We ran r2SCAN+U on VSrRbF6 in Imma, no. 74 and found that its magnetic moment is 0.00 μ_B/atom.

When Cs2MnSe3 in Cmcm is calculated with r2SCAN+rVV10, the magnetic moment is 0.50 μ_B/atom.

We ran r2SCAN+rVV10 on NpSrNa2Cl8 in P2/m, no. 10 and found that its magnetic moment is 0.25 μ_B/atom.

When Ga2La5Te in I4/mcm, no. 140 is calculated with r2SCAN, the magnetic moment is 0.16 μ_B/atom.